Computed values

r2SCAN+rVV10 predicts that AlMe2Cl adsorbed on β-Si3N4(0001) with 6.0 Si-H and 6.0 NH per nm² (coverage 0.67 per nm², intact) has a deformation energy of the surface of 0.33 eV, a deformation energy of the adsorbate of 0.51 eV, an interaction energy of the deformed adsorbate and surface of -1.98 eV and a nonlocal dispersion term of the adsorption energy of -0.34 eV. r2SCAN-D4//ωB97X-D3(BJ) gives the gas-phase dissociation ZrF(NMe2)2 → Zr(NMe2)2 + F (remark: not checked against measurements; a ground state's spin is unsure) a bond dissociation energy at 0 K of 6.95 eV.